Crystal, Case, Method, Remark, Energy relative to the rutile phase [meV per formula unit]
"anatase TiO2:B,H (1 B replacing Ti, 1 interstitial H, 16-formula-unit cell)", "lowest arrangement found, stress-free", r2SCAN+rVV10, this method missed its lab check; the rutile cell can't hold a distortion that may lower it; these methods wrongly put other TiO2 phases below rutile, 19.3
α-PbO2-type TiO2 with 1 Zn and 2 Sb both substituting for Ti per 16 formula units, "lowest arrangement found, stress-free", r2SCAN+rVV10, this method missed its lab check; the rutile cell can't hold a distortion that may lower it; these methods wrongly put other TiO2 phases below rutile; the α-PbO2-type cell's phonons weren't tested, -16.0
gallium- and tungsten-doped TiO2 anatase (2 Ga and 1 W in place of titanium in 16 formula units), "lowest arrangement found, stress-free", LDA, the same calculation in r2SCAN+rVV10 missed its lab check; these methods wrongly put other TiO2 phases below rutile, 9.9
α-PbO2-type TiO2 with 2 In for Ti and 1 W for Ti in 16 formula units, "lowest arrangement found, stress-free", r2SCAN+rVV10, this method missed its lab check; the rutile cell can't hold a distortion that may lower it; these methods wrongly put other TiO2 phases below rutile; the α-PbO2-type cell's phonons weren't tested, -47.2